Calculated properties

Task: estimate the SevenNet-0 (machine-learned potential) result for PbCdTe2 (C2/m).
Answer: lowest zone-center optical phonon frequency (negative if imaginary) 10.41 cm⁻¹

Q: What does r2SCAN give for IrMn (P4/mmm) (+3.6% shear strain between [110] and [001])?
A: The density of states within about 0.4 eV of the Fermi energy is 1.107 states/eV per atom, the elastic strain energy is 8.530 meV per atom and the shear stress τ is 5.524 GPa.

Q: What does SCAN give for SrCl2 (P63/mmc)?
A: The E_form is -2.69 eV per atom.
As measured, SrCl2 (Fm-3m) has a formation enthalpy of -828 kJ/mol (standard enthalpy, from Born-Haber cycle data).

Task: estimate the r2SCAN result for Fe4GaAl5 (P4/mmm) (spins ferromagnetic).
Answer: density of states within about 0.4 eV of the Fermi energy 0.517 states/eV per atom, spin polarization P close to the Fermi level -38.39 % and largest single-site spin moment (m_max) 2.023 Bohr magnetons